Computed values

| Formula | Case | Theory | Remark | Result |
|---|---|---|---|---|
| bare monoclinic ZrO2(-111) | C atom (bonded to 2 H, C and Ga; C-C 1.53 Å, C-Ga 2.00 Å) of intact adsorbed GaEt3, coverage 0.75 per nm² | r2SCAN ΔSCF on r2SCAN+rVV10 geometries | not checked against measurements | C 1s binding energy shift referenced to C bonded to 2 H, C and Ga in gaseous triethylgallium -0.92 eV; initial-state contribution to the C 1s core-level shift relative to C bonded to 2 H, C and Ga in gas-phase GaEt3 0.29 eV; final-state (screening) part of the C 1s shift (relative to C bonded to 2 H, C and Ga in gaseous GaEt3) -1.21 eV |
| amorphous SiO$_2$ bearing 4.1 silicon-bound CH$_3$ groups per square nanometer | C atom (in a molecule with no bond to the surface; bonded to O and Co; one of 6 alike) of intact adsorbed dicobalt hexacarbonyl tert-butylacetylene, adsorbed at a surface density of 0.69 × 10¹⁴ per cm² | PBEsol ΔSCF on r2SCAN+rVV10 geometries | not checked against measurements; one small patch, and a learned potential made the glass; less sure, as electrons probably drifted into a level that the hole pulls down | core-level C 1s binding-energy shift (relative to C bonded to O and Co in gaseous CCTBA, a mean over 6 such atoms) -0.95 eV |
| Si0.5Ge0.5(100)-(2×1), with one Cl on each dimer atom | C atom (in C2H4; bonded to 2 H and C, and to Si of the surface) of reacted C2H4 (inserted into a surface Ge-Si bond), coverage 0.82 per nm² | HSE06 ΔSCF on r2SCAN+rVV10 geometries | not checked against measurements; one random arrangement of the alloy; other products may be lower | C 1s binding energy minus that of C bonded to 2 H and C in gaseous C$_2$H$_4$ -1.13 eV |
| clean W(110) | C atom (in CO; bonded to O, and to 3 W of the surface) of reacted COS (split into CO (on W) and S (on W)), adsorbed at a surface density of 0.88 × 10¹⁴ per cm² | r2SCAN ΔSCF on r2SCAN+rVV10 geometries | not checked against measurements; other products may be lower | C 1s BE shift (adsorbate-free surface WF added, ref. C bound to O and S in COS gas) -5.90 eV; initial-state part of the C 1s shift (relative to C bonded to O and S in gaseous COS, after adding the adsorbate-free surface's work function) -1.20 eV; final-state (screening) part of the C 1s shift (relative to C bonded to O and S in gaseous COS, after adding the adsorbate-free surface's work function) -4.70 eV |
| pristine monoclinic HfO$_2$($\bar{1}$11) | C atom (bonded to 3 H and C; one of 2 alike) of intact adsorbed Ru(EtCp)2, adsorbed at a surface density of 0.76 × 10¹⁴ per cm² | r2SCAN ΔSCF on r2SCAN+rVV10 geometries | not checked against measurements | core-level C 1s binding-energy shift (relative to C bonded to 3 H and C in gaseous Ru(EtCp)2) 0.05 eV |
| Si(100)-(2×1), with one H on each dimer atom | C atom (in C5HCuF6O2; bonded to 3 F and C; one of 2 alike) of the adsorbed product of the step Si-H* + Cu(hfac)2 → Si-Cu(hfac)* + Hhfac, coverage 0.85 per nm² | HSE06 ΔSCF on r2SCAN+rVV10 geometries | not checked against measurements; the product may have lower forms | C 1s CLS relative to C coordinated to 4 H in an isolated CH$_4$ molecule 6.18 eV |
| hydroxylated alpha-phase Al$_2$O$_3$ (0001) with 15.3 × 10¹⁴ bridging OH groups per cm² | C atom (bonded to H, 2 C and La; one of 15 alike) of intact adsorbed LaCp3, adsorbed at a surface density of 0.73 × 10¹⁴ per cm² | PBEsol ΔSCF on r2SCAN+rVV10 geometries | not checked against measurements; less sure, as electrons probably drifted into a level that the hole pulls down | core-level C 1s binding-energy shift (relative to C bonded to H, 2 C and La in gaseous LaCp3) -1.43 eV |
| bare (010) surface of NiSi (space group Pnma, b < a and b < c) | C atom (bonded to 3 H and N; C-N 1.45 Å; one of 8 alike) of intact adsorbed Ta(NMe2)5, adsorbed at a surface density of 0.44 × 10¹⁴ per cm² | r2SCAN ΔSCF on r2SCAN+rVV10 geometries | not checked against measurements; the thin slab distorts; the surface is metastable, as it has a lower form; at best metastable, as a reacted form is lower; the hole is probably overscreened in this small cell; a charge-transfer final state, so the main line may lie higher | C 1s XPS chemical shift vs. C bonded to 3 H and N in gas-phase Ta[N(CH3)2]5 (adsorbate-free surface work function added) 0.93 eV; final-state (screening) part of the C 1s shift (relative to C bonded to 3 H and N in gaseous Ta(NMe2)5, after adding the adsorbate-free surface's work function) -1.22 eV |
| SiO$_2$ film on (11$\bar{2}$0)-oriented 4H-SiC | C atom (bonded to 3 Si at 1.77 to 1.78 Å; 2.1 Å from the defect's centre; 6.7 Å into the 4H-SiC from the other interface) at a Si vacancy (charge -3; spin moment 1 μB; 6.8 Å into the 4H-SiC from the interface) in a stack | HSE06 ΔSCF | atoms' shifts narrowly missed their lab check; one small model of the interface; the mean of any spin-split line | C 1s CLS vs. the same atom with the defect absent -3.12 eV |
| clean diamond(100) in the symmetric-dimer (2×1) structure | C atom (bonded to 3 H and C) of intact adsorbed acetic acid, adsorbed at a surface density of 0.99 × 10¹⁴ per cm² | HSE06 ΔSCF on r2SCAN+rVV10 geometries | not checked against measurements; a lower magnetic state wasn't used; at best metastable, as a reacted form is lower | C 1s binding energy minus that of C bonded to 3 H and C in gaseous AcOH -1.87 eV |
| β-Si3N4(0001) with 6.0 NH2 and 6.0 NH per nm² | C atom (in C2CoNO3; bonded to O and Co; one of 2 alike) of the adsorbed product of the step Co(CO)3(NO) → Co(CO)2(NO)* + CO, coverage 0.67 per nm² | r2SCAN ΔSCF on r2SCAN+rVV10 geometries | not checked against measurements; the product may have lower forms; less sure, as electrons probably drifted into a level that the hole pulls down | change in carbon 1s binding energy from that of carbon bonded to oxygen and cobalt in Co(CO)$_3$(NO) vapor -2.95 eV; ΔE$_{FS}$(C 1s) relative to C bonded to O and Co in gas-phase Co(CO)$_3$(NO) -1.13 eV |
| clean Mo(110) | C atom (bonded to H and 2 C, and to Mo of the surface; C-C 1.47 Å, C-surface Mo 2.25 Å; one of 2 alike) of intact adsorbed (benzene)(1,3-cyclohexadiene)ruthenium, adsorbed at a surface density of 0.89 × 10¹⁴ per cm² | r2SCAN ΔSCF on r2SCAN+rVV10 geometries | not checked against measurements; partly dissociated, with a bond stretched by over 18% | core-level C 1s binding-energy shift (relative to C bonded to H, 2 C and Ru in gaseous Ru(C6H6)(chd), a mean over 6 such atoms, after adding the adsorbate-free surface's work function) -1.93 eV; initial-state part of the C 1s shift (relative to C bonded to H, 2 C and Ru in gaseous Ru(C6H6)(chd), a mean over 6 such atoms, after adding the adsorbate-free surface's work function) 0.51 eV; final-state (screening) part of the C 1s shift (relative to C bonded to H, 2 C and Ru in gaseous Ru(C6H6)(chd), a mean over 6 such atoms, after adding the adsorbate-free surface's work function) -2.44 eV |
| clean (111)-oriented Cu$_2$O surface | C atom (in C2H5; bonded to 2 H and C, and to O of the surface) of reacted AlEt3 (split into C4H10Al (on Cu and O) and C2H5O (with O from the slab, with no bond to the surface)), adsorbed at a surface density of 0.81 × 10¹⁴ per cm² | PBEsol ΔSCF on r2SCAN+rVV10 geometries | not checked against measurements; another termination may be more stable; the surface is metastable, as it has a lower form; other products may be lower; less sure, as electrons probably drifted into a level that the hole pulls down | C 1s binding energy shift relative to C bonded to 2 H, C and Al in gas-phase triethylaluminum 2.22 eV |
| bare Ge(100), with buckled dimers (p(2×2)) | C atom (in C4H13N2Si; bonded to 3 H and N; one of 4 alike) of the adsorbed product of the step SiH(NMe2)3 → SiH(NMe2)2* + NMe2*, coverage 0.78 per nm² | PBEsol ΔSCF on r2SCAN+rVV10 geometries | not checked against measurements; the product may have lower forms | shift in carbon 1s binding energy from that of carbon bonded to 3 H and N in tris(dimethylamino)silane vapour -0.44 eV |
| clean Al(111) | C atom (in CH3; bonded to 3 H, and to Al of the surface) of the adsorbed product of the step AlMe2(OiPr) → AlMe(OiPr)* + Me*, adsorbed at a surface density of 0.91 × 10¹⁴ per cm² | PBEsol ΔSCF on r2SCAN+rVV10 geometries | not checked against measurements; the product may have lower forms | C 1s CLS (reference: C bonded to 3 H and Al in gas-phase Al(CH3)2(OiPr), work function φ of the adsorbate-free surface added) -2.29 eV |
| clean (100)-oriented MgO surface | C atom (bonded to H and 2 C; one of 5 alike) of intact adsorbed aniline, adsorbed at a surface density of 0.71 × 10¹⁴ per cm² | r2SCAN ΔSCF on r2SCAN+rVV10 geometries | not checked against measurements | C 1s XPS chemical shift vs. C bonded to H and 2 C in gaseous aniline, mean of 5 such atoms -0.30 eV; initial-state part of the C 1s shift (relative to C bonded to H and 2 C in gaseous aniline, a mean over 5 such atoms) 0.66 eV; final-state (screening) part of the C 1s shift (relative to C bonded to H and 2 C in gaseous aniline, a mean over 5 such atoms) -0.96 eV |